At the LAK on r2SCAN geometries level, an In atom (bonded to 5 O; to 6 O without the defect; 2.64 Å from the defect) at an O vacancy holding one H (charge -1; as H on metal; the missing O was bonded to 2 In and 1 Ga; nearest metals Ga at 2.0 Å, In at 2.6 Å, In at 2.9 Å, Ga at 2.9 Å and Zn at 3.3 Å) in low-density a-InGaZnO4 (ρ = 5.53 g/cm³) (remark: such values missed their lab check, which had only other elements; a learned potential made the glass; metals trap two of the electrons, and in HSE06 such forms are almost never as stable as charge +1) shows a ¹¹⁵In C_Q of 222 MHz.

At the r2SCAN+rVV10 level, vacancy-compensated Be-doped wurtzite Al0.75Sc0.25N (Be on 18.8% of cation sites, vacancies on 6.25% of N sites) (0 GPa, Al27Sc12Be9N45 quasirandom supercell, single configuration) shows a volumetric mass density of 3.132 g/cm3, an effective frequency of polar phonons polarized perpendicular to c of 605 cm-1 and a c-axis effective polar phonon wavenumber of 456 cm-1.

At the HSE06-D3(BJ)//r2SCAN+rVV10 level, the reaction O-H* + O-HfCl3* → (O)2HfCl2* + HCl (later ligand exchange; following O-H* + HfCl4 → O-HfCl3* + HCl; the grafted Hf is bonded to two O and one OH of the surface) on hydroxylated m-ZrO2(-111), OH_br density = 4.5 nm⁻² (br = bridging) (cell cross-section 1.33 nm² parallel to the surface) (remark: r2SCAN+rVV10 missed its lab check on barriers; the saddle may be that of another motion) shows an Ea of 1.68 eV, a reverse barrier from the adsorbed products of 0.05 eV and an overall kinetic barrier for reaction and desorption (largest cumulative climb between any state and a later one) of 2.24 eV.

At the harmonic transition-state theory on optB88-vdW//rev-vdW-DF2 level, the reaction IrCp(CO)2* + O* → Ir(cyclo[CCHCHCHCH])(CO)2* + OH* on Ir(111) (remark: the same calculation in rev-vdW-DF2 missed its lab check on barriers) shows a log10 of the forward reaction rate per site in s⁻¹ at unit coverages and 200 °C of 1.3, a log10 of the forward reaction rate per site in s⁻¹ at unit coverages and 300 °C of 3.5, a log10 of the forward reaction rate per site in s⁻¹ at unit coverages and 400 °C of 5.0 and a log10(k_rev/s⁻¹) at 300 °C, per site at unit coverages of 2.5.